Calculated properties

The (010) surface of MgHf2O5 in No. 63 (film thickness 10.3 Å) was studied in HSEsol, where its calculated minimum vertical band gap equals 5.052 eV.